First-principles data

| Crystal | Space group | System | Method | Remark | Result |
|---|---|---|---|---|---|
| boron nitride | F$\bar{4}$3m | pair made of a Be-on-B substitution and a missing N atom, charge +1, spin 1/2, about C3v symmetry, nucleus: B with 4 N at 1.55 to 1.57 Å, 2.57 Å from the atom with the most spin, mean of 3 alike, the lower in isotropic coupling's size of 2 such | r2SCAN on HSE06 geometries | the sign means little, as η is near 1 | quadrupole coupling eQVzz/h of ¹¹B 0.33 MHz |
| magnesium oxide | - | pair made of a B-on-Mg substitution and a F-on-O substitution, charge -1, spin 1/2, about Cs symmetry, nucleus: Mg with 5 O at 2.02 to 2.42 Å and 1 B at 2.25 Å, 2.25 Å from the atom with the most spin | HSE06 | the isotropic part lacks core polarization | principal ²⁵Mg hyperfine value (smallest in size) -47.3 MHz; principal ²⁵Mg hyperfine value (middle in size) -47.3 MHz; principal ²⁵Mg hyperfine value (largest in size) -54.5 MHz |
| B substituting for Si at the metastable form of the coincidence interface of Si-terminated NiSi2(111) with N-terminated TiN(111) | - | Γ = 1/0.88 atoms/nm², 7:12 interface supercell, twisted by 10.9°, TiN lattice strained -2.8% and -2.8% | RPBE | the same calculation in r2SCAN missed its lab check; an idealized interface, with no sites tried inside the TiN; the clean interface may be only metastable; the fracture surfaces are metastable; the conductor would break within itself first | Rice-Wang change in the work of separation per solute atom (negative if embrittling) (solute on the NiSi2 fracture surface) 0.89 eV |
| beta-silicon nitride | - | Tc-on-Si substitution, net spin moment: 2 μB for charge +1, 1 μB for charge 0 | HSE06 | such values missed their lab check | emission width at 0 K (electron capture at charge +1) 0.50 eV; emission width at 0 K (hole capture at charge 0) 0.50 eV |
| bare Mo(110) surface | - | band of the rock of CH3 bonded to Al and Mo (mixed with the rock of CH3 bonded to Al; the lower in wavenumber of 2 such; one mode per cell) at the reacting site after the step AlMe3 → AlMe2* + Me*, computational cell 1.1 nm² in area | r2SCAN+rVV10 | such values missed their lab check in r2SCAN+rVV10; the product may have lower forms | harmonic wavenumber 576 cm-1 |
| HZO | P$\bar{1}$ | Ta at an interstitial site, ordered phase of the alloy | r2SCAN | - | distance from the Ta atom to its nearest neighbour, O (charge 0) 2.07 Å; distance from the Ta atom to its nearest neighbour, O (charge -1) 2.08 Å |
| amorphous In-Ga oxide (In:Ga = 3:1) | - | In atom (bonded to 5 O; 3.29 Å from the defect) at an O vacancy holding one H (charge +1; as H on metal; the missing O was bonded to 4 In; nearest metals In at 1.9 Å, In at 2.3 Å, In at 2.6 Å, In at 2.8 Å and In at 3.3 Å) | r2SCAN | not checked against measurements; a learned potential made the glass; without the cell's charged background, about 0.2 eV higher per unit of positive charge; with the core hole its sign may differ | initial-state In 1s binding-energy shift (relative to its element's mean in the defect-free film) -0.34 eV; initial-state In 1s binding-energy shift (relative to the same atom without the defect) -0.08 eV |
| α-Al2O3 | R-3c | interstitial Rh, charge +1, spin 1, about S6 symmetry, nucleus: O with 4 Al at 1.88 to 2.09 Å and 1 Rh at 2.15 Å, 2.15 Å from the atom with the most spin, mean of 6 alike | DD-PBE0 on HSE06 geometries | - | isotropic ¹⁷O hyperfine coupling a -33.8 MHz; axial ¹⁷O hyperfine coupling b (A∥ = a + 2b) -7.54 MHz; quadrupole coupling eQVzz/h of ¹⁷O 1.75 MHz; net spin on the atom (in its Voronoi cell) 0.079 electrons |
| amorphous multicomponent oxide with In, Ga and Zn cations in a mole ratio of 3:1:2 | - | O atom (bonded to 2 In and 1 Zn; 2.65 Å from the defect) at an O vacancy (charge +2; the missing O was bonded to 1 In, 1 Ga and 1 Zn; nearest metals Zn at 1.8 Å, Ga at 2.0 Å, In at 2.6 Å, In at 3.3 Å and In at 3.4 Å) | r2SCAN | such values missed their lab check; a learned potential made the glass; the structure isn't a minimum in HSE06 | quadrupole coupling C_Q of ¹⁷O 4.73 MHz; field-gradient asymmetry η 0.43 |
| PZT 50/50 | R3m | Cr-on-Pb substitution, Wyckoff 3a site, 9-fold coordinated by O, mean neighbour distance 2.77 Å | G₀W₀@r2SCAN + r2SCAN relaxation energies | a lower state may be missing; less sure for a partly filled d or f shell; the host's gap is unsure; not converged with the cell's size; not checked against measurements | transition level above valence band (+4/+3) 0.43 eV |
| gas-phase ion-pair formation e⁻ + NbCl4(OtBu) → NbCl3(OtBu)⁺ + Cl⁻ + e⁻ | - | - | r2SCAN-D4//ωB97X-D3(BJ) | not checked against measurements | thermochemical threshold energy at 0 K 6.38 eV |
| amorphous multicomponent oxide with In, Ga and Zn cations in a mole ratio of 2:1:3 | - | O atom (neighbours Ga at 1.88 Å (which has 4 O), In at 2.18 Å (5 O), In at 2.25 Å (4 O), In at 2.34 Å (5 O); 2.6 Å from the defect) at an O vacancy (charge 0; the missing O was bonded to 3 In; nearest metals In at 1.9 Å, In at 2.0 Å, In at 2.6 Å, Ga at 2.7 Å and Ga at 3.2 Å) | HSE06 on r2SCAN geometries | such values missed their lab check; a learned potential made the glass | quadrupole coupling C_Q of ¹⁷O 3.13 MHz; field-gradient asymmetry η 0.55 |
| bilayer of GaSe-type Ga2SeTe (Se-Ga-Ga-Te from the bottom) on GaSe-type Ga2SeTe (Te-Ga-Ga-Se from the bottom) with its upper layer shifted 1/6 of the cell's long diagonal from AbbA AbbA stacking | - | sites lettered from the bottom, anions in capitals, AbbA BccB is at 1/3 | r2SCAN+rVV10 | not checked against measurements | energy relative to AbbA BccB stacking 51.76 meV per unit cell; interlayer spacing between the facing atomic planes 3.665 Å; electrostatic potential step (vacuum above minus below) -1.3 mV |
| hydroxylated anatase TiO$_{2}$(001) surface (4.7 terminal OH/nm²) | - | Hf atom (bonded to 4 Cl, and to 2 O of the surface) of intact adsorbed HfCl4, adsorption density 0.78 nm⁻² | PBEsol ΔSCF on r2SCAN+rVV10 geometries | not checked against measurements; the real surface's full reconstruction is left out; less sure for a transition metal in a compound | core-level Hf 4f7/2 binding-energy shift (relative to Hf bonded to 4 Cl in gaseous HfCl4) -1.46 eV |
| bare Rh(111) surface | - | reaction Cl* + SiMe3* → SiMe3Cl (ligand's removal by a reducing agent's fragment; following SiMe3Cl → SiMe3* + Cl*; the grafted Si is bonded to one Rh of the surface), slab model with a 0.99 nm² lateral cell | rev-vdW-DF2//r2SCAN+rVV10 | not checked against measurements; its electronic state is in doubt; r2SCAN+rVV10's magnetism here may be an artefact | reaction energy (to the separated products) 1.51 eV; reaction energy (to the adsorbed products, before desorption) 0.84 eV; desorption energy of the gaseous product 0.67 eV |
| amorphous In-Ga-O with In:Ga = 1:1 | - | O atom (bonded to 2 Ga; to 1 In and 2 Ga without the defect; 1.87 Å from the defect) at an O vacancy with one H 4.3 Å away (charge -1; as H on metal; the missing O was bonded to 1 In and 2 Ga; the metals nearest to the vacant site are Ga at 1.6 Å, Ga at 1.7 Å, In at 1.8 Å, Ga at 2.7 Å and Ga at 4.2 Å) | HSE06 on r2SCAN geometries | such values missed their lab check; a learned potential made the glass; metals trap two of the electrons, and in HSE06 such forms are almost never as stable as charge +1 | quadrupole coupling C_Q of ¹⁷O -5.06 MHz |
| vapor-phase ligand metathesis of B(CH$_{3}$)$_{3}$ with SiCl(CH$_{3}$)$_{3}$ giving BCl(CH$_{3}$)$_{2}$ and Si(CH$_{3}$)$_{4}$ | - | - | transition-state theory with Eckart tunneling on PW6B95-D3(BJ)//ωB97X-D3(BJ) | not checked against measurements | log10 of the rate constant in cm³ molecule⁻¹ s⁻¹ (100 °C, high-pressure limit) -41.1; log10 of the rate constant in cm³ molecule⁻¹ s⁻¹ (200 °C, high-pressure limit) -35.7; log10 of the rate constant in cm³ molecule⁻¹ s⁻¹ (300 °C, high-pressure limit) -32.1; log10 of the rate constant in cm³ molecule⁻¹ s⁻¹ (400 °C, high-pressure limit) -29.6 |
| the first transition state in the aqueous cleavage of the Si-O bond of Si(CH3)2(OH)-OSi(OH)3 (a cluster model of a low-k organosilicate) by HO2⁻ (keeping its O-O bond) | - | 3 further explicit waters, etchant at 1 mol/L, associative path; at this point: Si-O forms and H transfer | ωB97M-V/SMD//B3LYP-D4 | - | Si-O Wiberg bond order (bond to the leaving group) 0.69; intrinsic atomic orbital charge on the central Si 1.67 e; intrinsic atomic orbital charge on the leaving O -1.00 e; Si-O Wiberg bond order (forming bond) 0.17 |
| a regular Si atom (as a self-trapping site) near the interface of HfO2/nitrided SiO2 on Si(001) | - | 1.1 Å into the amorphous SiO2 from interface 3, the second interface of SiO2 with HfO2, at a site bonded to 2 N + 2 O, Fermi level at the VBM of Si | HSE06 | one site in one model; not checked against measurements | formation energy from the neutral site as built (charge 0) 0.00 eV |
| the reaction Al(Me-amd)Cl* → AlCl* + Me-amd* on Al/Cu-terminated θ-CuAl2(101) | - | Me-amd: N,N'-dimethylacetamidinate | r2SCAN+rVV10//rev-vdW-DF2 | the same calculation in rev-vdW-DF2 missed its lab check; the surface itself rearranges; DFT didn't follow the whole path | activation barrier from the adsorbed reactant 0.61 eV |
| layered hexagonal GaN co-doped with 12.5 cat% Zn and 4.17 cat% W, held flat | - | stress-free, Ga$_{40}$Zn$_{6}$W$_{2}$N$_{48}$ SQS supercell, one configuration | r2SCAN+rVV10 | - | effective coordination number of Ga 3.6; mean bond length of Ga 1.942 Å; effective coordination number of Zn 3.5; mean bond length of Zn 2.003 Å; effective coordination number of W 3.8; mean bond length of W 1.896 Å |
| W | Pm-3n | dissolved Rh | RPBE on r2SCAN geometries | the same calculation in r2SCAN missed its lab check | equilibrium activation energy of diffusion as an interstitial, from its most stable site 6.84 eV |
| GaN (0001) slab carrying 0.75 Cl per top Ga | - | ligand transfer Cl* + HCOOH → HCOO* + HCl, which hands HCOO to a top Ga atom (originally bonded to 3 N and 2 Cl), periodic surface cell, 1.05 nm² in area | ωB97M-V//r2SCAN+rVV10 | not checked against measurements; other bonds change too; the polar slab has an unscreened field | reaction energy (from the separated reactants to the adsorbed products, before desorption) 0.56 eV |
| clean m-ZrO$_{2}$($\bar{1}$11) | - | C atom (bonded to 3 H and O) of intact adsorbed SiMe3(OMe), adsorption density 0.75 nm⁻² | r2SCAN on r2SCAN+rVV10 geometries | at best metastable, as a reacted form is lower | Bader charge of C (ground state) 0.42 e; Bader charge of C (with the core hole, counting its charge) -0.61 e; adsorbate's gain of Bader electrons with the core hole (which overstates the charge transfer) 0.10 |